Calculations on the gas-phase dissociative electron attachment e⁻ + Te(vinyl)2 → Te(vinyl) + C2H3⁻ with B2GP-PLYP-D3(BJ)//ωB97X-D3(BJ) (remark: not checked against measurements) yield a thermochemical threshold at 0 K of 2.02 eV.
Calculations on the gas-phase ion-pair formation e⁻ + MoMeF4 → MoF4⁻ + CH3⁺ + e⁻ with B2GP-PLYP-D3(BJ)//ωB97X-D3(BJ) (remark: not checked against measurements) yield a thermochemical threshold at 0 K of 9.23 eV.
Calculations on the gas-phase dissociative ionization e⁻ + CF4 → CF3 + F⁺ + 2 e⁻ with B2GP-PLYP-D3(BJ)//ωB97X-D3(BJ) (remark: this method's mean absolute error is over its lab check's limit) yield a thermochemical threshold at 0 K of 22.80 eV.
Calculations on the reaction TaO(NH2)3(g) + e⁻ → TaO(NH2)2⁺(g) + NH2(g) + 2e⁻ with B2GP-PLYP-D3(BJ)//ωB97X-D3(BJ) (remark: not checked against measurements) yield a thermochemical threshold at 0 K of 11.48 eV.
With B2GP-PLYP-D3(BJ)//ωB97X-D3(BJ), we obtain for the gas-phase dissociative ionization e⁻ + Sn(allyl)Me3 → SnMe3⁺ + allyl + 2 e⁻ (remark: not checked against measurements) a thermochemical threshold at 0 K of 8.66 eV.
With ωB97M-V//ωB97X-D3(BJ), we obtain for the gas-phase electron-impact dissociative ionization SiCl2(AsH3) + e⁻ → AsH3⁺ + SiCl2 + 2e⁻ (remark: not checked against measurements) a thermochemical threshold at 0 K of 9.86 eV.
With ωB97M-V//ωB97X-D3(BJ), we obtain for the process e⁻ + AlH(OH2) → AlH⁻ + H2O (DEA, gas phase) (remark: not checked against measurements; a structure keeps a stray imaginary mode) a thermochemical threshold at 0 K of 0.31 eV.
Calculations on the gas-phase dissociative electron attachment e⁻ + Ga(acac) → Ga + acac⁻ (acac: acetylacetonato) with B2GP-PLYP-D3(BJ)//ωB97X-D3(BJ) (remark: not checked against measurements) yield a thermochemical threshold at 0 K of 1.67 eV.
Calculations on the gas-phase dissociative ionization e⁻ + BMe2(SMe) → BMe2⁺ + SMe + 2 e⁻ with B2GP-PLYP-D3(BJ)//ωB97X-D3(BJ) (remark: not checked against measurements) yield a thermochemical threshold at 0 K of 10.48 eV.
Calculations on the gas-phase dissociative ionization e⁻ + FeH2(CO) → FeH(CO) + H⁺ + 2 e⁻ with B2GP-PLYP-D3(BJ)//ωB97X-D3(BJ) (remark: not checked against measurements; a ground state's spin is unsure; spin-contaminated) yield a thermochemical threshold at 0 K of 15.02 eV.
Calculations on formation of the ion–neutral complex InO⁺ from In(O)H by electron impact in the gas phase (other products: H + 2e⁻) with B2GP-PLYP-D3(BJ)//ωB97X-D3(BJ) (remark: not checked against measurements) yield a thermochemical threshold at 0 K of 11.33 eV.
Calculations on the gas-phase dissociative electron attachment e⁻ + SiH(NiPr2) → Si(NiPr2) + H⁻ with B2GP-PLYP-D3(BJ)//ωB97X-D3(BJ) (remark: not checked against measurements) yield a thermochemical threshold at 0 K of 2.62 eV.